Simulation summary

rhombohedral Mo$_{2}$PtAl$_{9}$ (#146) by TASK => density of electronic states g(E) within roughly 0.4 eV on either side of the Fermi level 0.342 states/eV per atom
rhombohedral Ti$_{3}$Co$_{4}$Zn (#166) by r2SCAN => lattice parameter a 4.151 Å, c-axis lattice parameter 20.40 Å
tetragonal Ir$_{2}$ZnAl (#123) by HSE06 => theoretical bandgap 0.00 eV
La2ZnIn (P4/mmm), (110) surface, 8.0 Å film by PBEsol => theoretical bandgap 0.00 eV
tetragonal Ba$_{3}$GaO$_{5}$ (#140), F$_{\mathrm{O}}$ center (14-fold site), substitution level 1/20 by SevenNet-0 (machine-learned potential) => energy of substitution -3.65 eV
Hf2Zr2C3 (P-1) by r2SCAN => density of electronic states g(E) within roughly 0.2 eV on either side of the Fermi level 0.320 states/eV per atom
trigonal Mg$_{2}$SeTe (#156) by r2SCAN => heat of formation -1.24 eV per atom
orthorhombic Zr$_{3}$TiFe$_{4}$H$_{4}$ (#42) by r2SCAN (remark: doubtful) => DOS spin polarization near E$_{F}$ 7.79 %, maximum local spin moment 1.724 μ_B, Hill-averaged Poisson ratio 0.261, longitudinal acoustic velocity (polycrystalline average) 5.650 km/s, polycrystalline transverse sound velocity 3.213 km/s, Debye temperature Θ$_{D}$ from the average sound velocity 474.2 K
monoclinic Ni$_{2}$Zr$_{3}$Ge$_{4}$ (#12), neutral V$_{\mathrm{Zr}}$ center (8-fold site), relative to the pure elements, supercell of 27 atoms by PBEsol => formation energy 2.62 eV
orthorhombic Ca$_{4}$H$_{2}$F$_{2}$Br$_{3}$Cl (#42) by SevenNet-0+D3(BJ) (machine-learned potential) (remark: doubtful: it relaxed to a cell whose proportions differ from the given one's by over 8%) => G$_{VRH}$ 17.80 GPa, VRH Young's modulus 45.50 GPa, highest Γ-point phonon frequency of the simulation cell 1084 cm-1, energy of mixing ΔE$_{mix}$ (reference states: Ca$_{2}$HFBr$_{2}$ and Ca$_{2}$HFCl$_{2}$, both in space group P$\bar{4}$m2) 6.912 meV per atom, Hill-averaged Poisson ratio 0.278
tetragonal LaPdSb$_{2}$(100) surface (#129), 9.0 Å thick by PBEsol => vacuum work function 3.78 eV
tetragonal MoRh$_{6}$Ga (#123) by OFR2 => heat of formation -0.31 eV per atom
hexagonal Mg$_{4}$In$_{3}$(0001) surface (#176), 13.2 Å thick by LDA (remark: doubtful: it includes the strain energy of another functional's geometry) => E$_{surf}$ 0.59 J m⁻²
Zr6CI12 (R-3) by r2SCAN+rVV10 => theoretical widest band gap in the vicinity of the Fermi level 1.067 eV, theoretical E$_{LUMO}$ − E$_{HOMO}$ 0.344 eV
cubic PdCu$_{4}$In (#216), Mg$_{\mathrm{In}}$ center, substitution level 1/4 by r2SCAN => energy of substitution -0.31 eV
Si10C9Br (Cm), close pair by r2SCAN => shortest Br···Br pair distance d$_{min}$ 3.316 Å
trigonal WSi$_{2}$C$_{3}$ (#156) by BEEF-vdW => density of electronic states g(E) within roughly 0.4 eV on either side of the Fermi level 0.302 states/eV per atom
ZnBi2O6 (P-31m) by PBEsol => second-order elastic constant C$_{33}$ 124.8 GPa, second-order elastic constant C$_{44}$ 36.01 GPa, Hill-averaged Poisson ratio 0.357, longitudinal acoustic velocity (polycrystalline average) 4.438 km/s, polycrystalline transverse sound velocity 2.094 km/s, Debye temperature Θ$_{D}$ from the average sound velocity 300.1 K
cubic ReSTe (#216), Rh$_{\mathrm{Re}}$ center, substitution level 1/16 by PBEsol => energy of substitution 0.82 eV
orthorhombic FeCo$_{6}$Ni$_{2}$ (#71) by SevenNet-l3i5 (machine-learned potential) => volume per atom 10.9 Å^3/atom
orthorhombic Pd$_{3}$Ag$_{4}$(010) surface (#71), 4.0 Å thick by HSE06 => vacuum work function 4.42 eV
YTe2 (P4/nmm), neutral Te-on-Y antisite, 24-atom cell, Y-rich by r2SCAN (remark: doubtful: the cell's symmetry or starting geometry may have kept it from a lower structure) => formation energy 7.42 eV
monoclinic Mg$_{2}$InRu$_{3}$Co$_{6}$C$_{3}$ (#12) by r2SCAN (remark: doubtful: it includes the strain energy of another functional's geometry) => energy of mixing ΔE$_{mix}$ (reference states: MgRuCo$_{2}$C and InRuCo$_{2}$C, both in space group P4/mmm) -8.414 meV per atom
orthorhombic Cd$_{2}$ZnSeTe$_{2}$ (#36) by LDA (remark: doubtful: it includes the strain energy of another functional's geometry) => heat of formation -0.41 eV per atom
hexagonal ScZn$_{2}$ (#194) by HSE06 => heat of formation -0.35 eV per atom
monoclinic Fr$_{3}$Cu$_{2}$AgSb$_{2}$ (#12) by r2SCAN => bulk elastic modulus 18 GPa
monoclinic Ti$_{2}$VN$_{3}$(010) surface (#11), 5.9 Å thick by r2SCAN => density of electronic states g(E) within roughly 0.2 eV on either side of the Fermi level 0.579 states/eV per atom
rhombohedral NdAlH$_{6}$(11$\bar{2}$0) surface (#166), 15.7 Å thick by PBEsol+SOC (remark: doubtful) => maximum local spin moment 2.825 μ_B
TaAgPdCu (P4/nmm) by r2SCAN (remark: doubtful) => energy of mixing ΔE$_{mix}$ (reference states: TaAg$_{2}$Cu and TaPd$_{2}$Cu, both in space group P4/mmm) 1.164 meV per atom
Cs2BiF6 (P-3m1), neutral F interstitial, 27-atom cell by HSEsol (remark: doubtful: the average over energy may be far from the value at the Fermi level itself, and can even change the other way) => density of electronic states g(E) within roughly 0.4 eV on either side of the Fermi level 0.052 states/eV per atom
rhombohedral CsClF$_{6}$(11$\bar{2}$0) surface (#148), 11.8 Å thick by LDA => theoretical bandgap 3.03 eV
trigonal NbVI$_{6}$ (#162), neutral vanadium self-interstitial, calculated in a cell of 24 atoms by r2SCAN+rVV10 => total magnetization of the cell 13 μ_B, maximum local spin moment 2.827 μ_B